Computed values

r2SCAN run on TiC (titanium(IV) carbide) (space group Fm-3m, cubic), La_Ti center finished: Bader charge on La = 1.43 e, La site moment, m(La) = 0 μB, defect relaxation volume = 18.0 Å3, shortest lanthanum-carbon distance = 2.34 Å